DFT results

formula  space group  theory  remark  net magnetic moment μ [μB per atom]
TaZrGaO6  P42nm  PBE+D3  -  0.00
LuPd  P4/nmm  r²SCAN  -  0.00
C11b CuHf2  -  r²SCAN+rVV10  -  0.00
Sn5Au6Pr3  Pmmn  r²SCAN  4f moments left out  0.00
KCl·H2O  Pmma  r²SCAN+rVV10  -  0.00
MnFeCo4Ge2  P4/mmm  r²SCAN  -  1.38
ZrMgSc2As4  I4/mmm  BEEF-vdW  -  0.00
YLiTe2  I-42d  r²SCAN+rVV10  -  0.00